DFT results

At the r²SCAN level, Heusler LuNi2Sn shows a theoretical density of 10.70 g/cm^3, an energy relative to competing phases of 33 meV/atom, an atomization energy per atom of 4.70 eV/atom and a DOS(E_F) of 0.59 per eV per atom. At the r²SCAN level, CoGa5Hf (P4/nmm, no. 129) shows a theoretical density of 8.99 g/cm^3, an energy relative to competing phases of 249 meV/atom, an atomization energy per atom of 3.71 eV/atom and a DOS(E_F) of 0.35 per eV per atom. According to r2SCAN+rVV10, AsKRa (F-43m, no. 216) has a theoretical density of 4.57 g/cm^3, an energy relative to competing phases of -26 meV/atom and an atomization energy per atom of 2.78 eV/atom. At the r²SCAN level, Al3CaCo2Si4 (P-3m1, no. 164) shows a theoretical density of 3.54 g/cm^3, an atomization energy per atom of 4.42 eV/atom and a DOS(E_F) of 0.151 per eV per atom. At the r²SCAN level, LiN2P (Pna21, no. 33) shows a theoretical density of 2.94 g/cm^3, an energy relative to competing phases of -212 meV/atom and an atomization energy per atom of 4.60 eV/atom. At the r²SCAN level, F2La2Pb (P-3m1, no. 164) shows a theoretical density of 6.94 g/cm^3, an energy relative to competing phases of 182 meV/atom and an atomization energy per atom of 5.11 eV/atom. According to r²SCAN, Eu2F2O (P-3m1, no. 164) has a theoretical density of 7.35 g/cm^3, an energy relative to competing phases of 79 meV/atom and an atomization energy per atom of 5.38 eV/atom. According to r2SCAN+rVV10, Ga2Al3Ge3Te4 (Pmn21) has a theoretical density of 4.72 g/cm^3, an atomization energy per atom of 3.57 eV/atom and a DOS(E_F) of 0.235 per eV per atom. According to r²SCAN, PtAl3 (P63/mmc) has a theoretical density of 7.27 g/cm^3, an energy relative to competing phases of 215 meV/atom, an atomization energy per atom of 4.63 eV/atom and a DOS(E_F) of 0.42 per eV per atom. At the r²SCAN level, AlZn (P63/mmc, no. 194) shows a theoretical density of 5.06 g/cm^3, an energy relative to competing phases of 24 meV/atom, an atomization energy per atom of 2.51 eV/atom and a DOS(E_F) of 0.31 per eV per atom. At the r²SCAN level, NaO2Y (R-3m, no. 166) shows a theoretical density of 4.34 g/cm^3 and an atomization energy per atom of 5.76 eV/atom. At the r2SCAN+rVV10 level, FNZr (R-3m, no. 166) shows a theoretical density of 5.30 g/cm^3, an energy relative to competing phases of 128 meV/atom and an atomization energy per atom of 6.65 eV/atom. According to r²SCAN, CuNi4Y (P63/mmc, no. 194) has a theoretical density of 7.98 g/cm^3, an energy relative to competing phases of 2 meV/atom, an atomization energy per atom of 4.71 eV/atom and a DOS(E_F) of 0.72 per eV per atom. According to r²SCAN, Pr2Pt2Th (R-3, no. 148) has a theoretical density of 11.15 g/cm^3, an energy relative to competing phases of 42 meV/atom and a DOS(E_F) of 0.89 per eV per atom. At the r²SCAN level, CDyOs2Si (Cmcm, no. 63) shows a theoretical density of 12.82 g/cm^3, an energy relative to competing phases of -29 meV/atom and a DOS(E_F) of 0.41 per eV per atom. At the r²SCAN level, HgSeSO7 (P21) shows a theoretical density of 4.34 g/cm^3, an energy relative to competing phases of 62 meV/atom and an atomization energy per atom of 3.42 eV/atom. At the r2SCAN+rVV10 level, SnOBr2 (C2/m) shows a theoretical density of 5.08 g/cm^3, an energy relative to competing phases of 84 meV/atom and an atomization energy per atom of 3.43 eV/atom. According to r²SCAN, OII-HfO2 has a theoretical density of 11.76 g/cm^3, an energy relative to competing phases of 116 meV/atom and an atomization energy per atom of 7.70 eV/atom. When HfO2 (monoclinic, P21/c) is measured, the cohesive energy is 7.81 eV per atom (atomization enthalpy at 298 K, thermochemical cycle). When HfO2 (phase not stated) is measured, the density is 10.2 g/cm³. According to r2SCAN+rVV10, Br4FNa2Sc (I4/m, no. 87) has a theoretical density of 3.22 g/cm^3, an energy relative to competing phases of 42 meV/atom and an atomization energy per atom of 3.88 eV/atom. According to r²SCAN, P3Pr4Pt (Pm-3m, no. 221) has a theoretical density of 6.65 g/cm^3, an energy relative to competing phases of 111 meV/atom and a DOS(E_F) of 0.69 per eV per atom. According to r²SCAN, O4PTl (Pnma, no. 62) has a theoretical density of 6.18 g/cm^3, an energy relative to competing phases of -20 meV/atom and an atomization energy per atom of 4.57 eV/atom. At the r2SCAN+rVV10 level, Br6Cs2Pb (P21/c, no. 14) shows a theoretical density of 4.51 g/cm^3, an energy relative to competing phases of 27 meV/atom and an atomization energy per atom of 2.80 eV/atom. At the r²SCAN level, gamma0-Li2MgO4Si shows a theoretical density of 2.59 g/cm^3, an energy relative to competing phases of -20 meV/atom and an atomization energy per atom of 5.43 eV/atom. At the r²SCAN level, Ir2Sr (Fd-3m, no. 227) (no spin) shows a theoretical density of 13.75 g/cm^3, an atomization energy per atom of 5.67 eV/atom and a DOS(E_F) of 1.155 per eV per atom. At the optB86b-vdW level, LiO6SbTe (P312, no. 149) shows a theoretical density of 5.27 g/cm^3 and an energy relative to competing phases of -8 meV/atom. At the r²SCAN level, CHf4S (P-6m2, no. 187) shows a theoretical density of 11.87 g/cm^3, an energy relative to competing phases of 31 meV/atom, an atomization energy per atom of 6.96 eV/atom and a DOS(E_F) of 0.30 per eV per atom. According to r²SCAN, Li2TeO4 (P-1) has a theoretical density of 4.52 g/cm^3 and an energy relative to competing phases of 8 meV/atom. In the lab, Li2TeO4 (tetragonal, distorted inverse spinel, P4122) shows a density of 4.48 g/cm³ (measured density). At the r²SCAN level, Au2ZnZr (Fm-3m, no. 225) shows a theoretical density of 12.86 g/cm^3, an energy relative to competing phases of -2 meV/atom, an atomization energy per atom of 4.01 eV/atom and a DOS(E_F) of 0.38 per eV per atom. At the r2SCAN+rVV10 level, Cs2Pt3Ge2Si2 (I222) shows a theoretical density of 7.42 g/cm^3, an energy relative to competing phases of 137 meV/atom, an atomization energy per atom of 4.60 eV/atom and a DOS(E_F) of 0.14 per eV per atom. At the r²SCAN level, CoCuGe2Hf2 (P3m1, no. 156) shows a theoretical density of 11.05 g/cm^3, an energy relative to competing phases of 13 meV/atom, an atomization energy per atom of 5.43 eV/atom and a DOS(E_F) of 0.11 per eV per atom. According to r2SCAN+rVV10, S6Sn2Zr (P-31m, no. 162) has a theoretical density of 4.11 g/cm^3, an energy relative to competing phases of 74 meV/atom and an atomization energy per atom of 4.36 eV/atom. At the PBEsol level, CsPt2 (P6/mmm, no. 191) shows a theoretical density of 9.87 g/cm^3 and a DOS(E_F) of 1.48 per eV per atom.